When the reaction Ru(tmm)(CO)3 → C7H5O3Ru* + H* (by C-H scission; Ru(tmm)(CO)3 = tricarbonyl(trimethylenemethane)ruthenium) at a full inhibitor layer of butyltrihydroxysilane (bound by Si(nBu)(OH)3 → SiC4H11O3* + ½ H2; 5.1 per nm²), less one molecule per cell, on clean (0001) surface of ruthenium (1.57 nm² supercell) is calculated with r2SCAN+rVV10 (remark: an unconfirmed saddle; the reference layer relaxed to a lower form), the Bader partial charge on the reacting Ru atom in the transition-state structure is 0.11 e, the Bader partial charge on the reacting C atom in the transition-state structure is -0.38 e and the Bader partial charge on the reacting H atom in the transition-state structure is -0.02 e.

When the reaction Ru(tmm)(CO)3 → Ru(tmm)(CO)2* + CO* (Ru(tmm)(CO)3 = tricarbonyl(trimethylenemethane)ruthenium) on W(110), with half a layer of O in threefold hollows (2×1) (1.13 nm² cell) is calculated with r2SCAN+rVV10 (remark: the saddle may be that of another motion), the Bader partial charge on the reacting Ru atom in the transition-state structure is 0.74 e and the Bader partial charge on the reacting C atom in the transition-state structure is 0.92 e.

When the reaction Ru(cymene)(chd·H)* + H2 → RuH(cymene)* + chd·H2 on amorphous SiO$_2$ with 4.1 OH/nm² after O-H* + Ru(cymene)(chd) → O-Ru(cymene)(chd·H)* (1.45 nm² supercell) is calculated with r2SCAN+rVV10 (remark: a structure isn't fully relaxed; one patch of a glass that a learned potential made; the precursor's own reaction is doubtful; the slab has a lower form), the Bader partial charge on the reacting Ru atom in the transition-state structure is 0.86 e and the Bader partial charge on the reacting C atom in the transition-state structure is -0.12 e.

When the reaction Ru(EtCp)2 → C14H17Ru* + H* (by C-H scission; Ru(EtCp)2 = bis(ethylcyclopentadienyl)ruthenium) at a full inhibitor layer of bis(dimethylamino)dimethylsilane (bound by SiMe2(NMe2)2 + H* → SiC4H12N* + C2H7N; 1.9 per nm²), less one molecule per cell, on Ru(0001) surface covered by disordered RuO$_2$ with 3.8 OH/nm² (Ru native-oxide model) (1.57 nm² supercell) is calculated with r2SCAN+rVV10 (remark: an unconfirmed saddle; one patch of a glass that a learned potential made), the Bader partial charge on the reacting Ru atom in the transition-state structure is 1.24 e, the Bader partial charge on the reacting O atom in the transition-state structure is -0.94 e, the Bader partial charge on the reacting C atom in the transition-state structure is -0.36 e and the Bader partial charge on the reacting H atom in the transition-state structure is 0.46 e.

When the reaction Ru(acac)(CO)2* + H2 → RuH(CO)2* + Hacac on TiN(111), with a full layer of O in the places of the next N, and H on one O in three, carrying the product of O-H* + Ru(acac)2(CO)2 → O-Ru(acac)(CO)2* + Hacac (1.62 nm² supercell) is calculated with r2SCAN+rVV10 (remark: the precursor's own reaction is doubtful), the Bader partial charge on the reacting Ru atom in the transition-state structure is 1.15 e.

We ran r2SCAN+rVV10 on the reaction Ru(C6H6)(chd·H)* + H2 → RuH(C6H6)* + chd·H2 on O-Ru(C$_6$H$_6$)(chd·H)*-modified a-Al$_2$O$_3$ (7.2 OH per square nanometre), the chemisorbed product of O-H* + Ru(C$_6$H$_6$)(chd) → O-Ru(C$_6$H$_6$)(chd·H)* (1.11 nm² supercell) (remark: one patch of a glass that a learned potential made; the slab has a lower form) and found that its Bader partial charge on the reacting Ru atom in the transition-state structure is 0.82 e and its Bader partial charge on the reacting C atom in the transition-state structure is -0.07 e.

When the reaction RuO4 → RuO3* + O* at a full inhibitor layer of isopropanol (bound by iPrOH → C3H7O* + ½ H2; 3.4 per nm²), less one molecule per cell, on clean (111) surface of copper (1.48 nm² supercell) is calculated with r2SCAN+rVV10, the Bader partial charge on the reacting Ru atom in the transition-state structure is 1.50 e and the Bader partial charge on the reacting O atom in the transition-state structure is -1.03 e.

When the reaction Ru(dmbd)(CO)3 → Ru(dmbd)(CO)2* + CO* (Ru(dmbd)(CO)3 = tricarbonyl(2,3-dimethylbutadiene)ruthenium) on clean TiC(100) (1.21 nm² supercell) is calculated with r2SCAN+rVV10, the Bader partial charge on the reacting Ru atom in the transition-state structure is 0.74 e.